Simulation summary

gas-phase dissociation ZnMe2⁺ → ZnMe + CH3⁺ / ωB97M-V//ωB97X-D3(BJ) (remark: not checked against measurements) / fragmentation energy at 0 K 3.88 eV
adsorbed H2O on Ru(10-15) with preadsorbed O at 8.9 atoms/nm², 1.35 nm² cell / rev-vdW-DF2 (remark: this method missed its lab check on clean surfaces; the layer rearranges into a higher form than its reference, and a lower one may exist; the search may have missed a lower arrangement of the layer) / energy of adsorption (negative = exothermic) -0.97 eV / change in E_ads with respect to the pristine surface (positive = less strongly bound) -0.14 eV
Mo(110)-(2×1) with 0.5 ML of O in threefold hollow sites, surface Mo atom (bonded to 2 O and 10 Mo, and to O of the adsorbate; 1.1 Å below the adsorbate-free surface's top heavy atom) beside intact adsorbed tBuCOOH, coverage 0.89 per nm² / RPBE ΔSCF on r2SCAN+rVV10 geometries (remark: its lab check passed, but had no case like this) / Mo 3d5/2 core-level binding energy relative to E_F (calibrated against one experimental peak) 228.34 eV / Mo 3d5/2 binding energy shift relative to the substrate peak 0.44 eV
non-crystalline In–Ga–Zn oxide with [In]:[Ga]:[Zn] = 2:1:2, O atom (bonded to 3 In; 2.79 Å from the defect) at interstitial H (charge -1; as H on metal; nearest metals Ga at 1.7 Å, In at 1.9 Å, In at 3.0 Å, Ga at 3.0 Å and In at 3.2 Å) / LAK on r2SCAN geometries (remark: such values missed their lab check; a learned potential made the glass; usually not the lowest form at this charge) / ¹⁷O NMR quadrupolar coupling parameter C_Q 3.32 MHz
α-cristobalite SiO2(101) with 4.9 single silanols per nm², gain peak (mostly the O-H stretch of OH bonded to Si) in the infrared difference spectrum (after less before, reacting groups only, field normal to the surface, 20 cm-1 line width) of the step Mo(CO)6 → Mo(CO)5* + CO, 1.6 nm² cell / r2SCAN+rVV10 (remark: not checked against measurements; the product may have lower forms) / increase in infrared intensity per cell (equivalent single line of the same height) 44 km/mol
one Li adatom on free-standing graphene with a H-saturated four-atom hole (one C and its three neighbours removed), one H per each of 6 edge atoms, at the transition state for passing through / r2SCAN+rVV10 / E_def(sheet) 0.27 eV
H-covered Si0.5Ge0.5(100) surface (2×1, 1 H on each dimer atom), etch step (*Ge)(*GeH)(*Si)SiF + HF(g) → (*GeH)(*Si)SiF2 + *GeH (HF breaking the Si-Ge back bond), at the Si that starts bonded to F at 1.61, Si at 2.36, Ge at 2.39 and Ge at 2.46 Å, whose 2.39 Å bond breaks, 1.22 nm² cell / HSE06-D3(BJ)//r2SCAN+rVV10 (remark: r2SCAN+rVV10 missed its lab check on barriers; one random arrangement of the alloy) / forward barrier from the adsorbed state 1.62 eV / transition state energy E_TS referenced to the free reactants 1.28 eV / backward activation energy E_a,b 1.78 eV
CH4 on amorphous Al2O3 with fluorine at 7.2 per nm², coverage 0.90 per nm², intact / ωB97M-V//r2SCAN+rVV10 (remark: not checked against measurements; one small patch, and a learned potential made the glass; the surface is metastable, as it has a lower form) / adsorption energy, defined as E(adsorbate/surface) − E(surface) − E(free adsorbate) -0.29 eV
gas-phase reaction Si(CH3)3(N(CH3)2) + Si(CH3)(OSiH3)3 → Si(CH3)4 + Si(OSiH3)3(N(CH3)2), second reactant: a molecular model of a methyl; surface modeled: a low-k organosilicate / r2SCAN-D4//ωB97X-D3(BJ) (remark: not checked against measurements) / Δ_rH(298 K) -9.0 kJ/mol
the aqueous cleavage of the Si-F bond of Si(OSiH3)3-F (a cluster model of fluorinated SiO2) by water (helped by F⁻), 3 further explicit waters, etchant at 1 mol/L, associative path / ωB97M-V/SMD//B3LYP-D4 (remark: this method missed its lab check) / free energy of activation ΔG_act (25 °C, max. rise from reactants or any prior minimum, even off-path) 54.6 kJ/mol / log10(k_Eyring/s⁻¹) per bond at 25 °C with 1 mol/L etchant 3.2 / log_10 of the per-bond second-order Eyring rate constant (M⁻¹ s⁻¹) at 25 °C in the dilute limit 3.7
ZnS (zinc sulfide) (P63mc), 1/3[2-1-10](0001) slip, in the shuffle set / HSE06 on r2SCAN geometries (remark: not checked against measurements) / unstable stacking-fault energy, relaxed only along the normal 954 mJ/m²
the aqueous oxidation of the Si-Si bond of SiH2(OH)-SiH2SiH3 (a cluster model of silicon) by HO2⁻, 3 further explicit waters, etchant at 1 mol/L, multistep oxidation / ωB97M-V/SMD//B3LYP-D4 (remark: this method missed its lab check; the change with temperature is unreliable) / maximum Gibbs energy rise from the reactants or any minimum to a later transition state at 80 °C 26.6 kJ/mol / log10(k_Eyring/s⁻¹) per bond at 80 °C with 1 mol/L etchant 8.9
initially bare GaAs(110), after adsorbing 2.2 HF per nm², removal of one surface atom as GaF(g), 1.35 nm² cell / rev-vdW-DF2//r2SCAN+rVV10 (remark: not checked against measurements; an upper bound) / lowest removal energy found among the sites, with any ligands supplied by the surface 2.02 eV
Ge substituting for one Si atom at a depth of 3.0 Å in Co/Si-terminated CoSi(100) / rev-vdW-DF2 (remark: this method missed its lab check on pure metals; the clean slab may be magnetic) / formation energy of substitutional Ge on the Si site (referenced to the elemental solids) 0.93 eV
an O vacancy near the interface of amorphous Al2O3 on amorphous InGaZn4O7, 1.0 Å into the amorphous InGaZn4O7 from interface 1, total charge +1, reaction: H in the O vacancy → the vacancy + H on a nearby anion / r2SCAN meta-GGA (remark: one path at one site in one model; only H's modes are counted; not checked against measurements) / forward-barrier shift from zero-point motion with hydrogen -0.063 eV / zero-point vibrational energy (ZPVE) correction to the forward barrier height, deuterium case -0.044 eV / ZPE correction to the reverse activation energy (H) -0.182 eV / zero-point correction to the reverse barrier with deuterium -0.129 eV / ΔZPE of reaction for H 0.119 eV / reaction-energy shift from zero-point motion for ²H 0.084 eV
AlN, layered hexagonal, buckling suppressed by constraint, cation-site dopants Mg (4.17%) and Hf (4.17%), stress-free, one quasi-random Al44Mg2Hf2N48 cell / DFT-LDA (remark: not checked against measurements) / a 3.306 angstrom / c 4.136 angstrom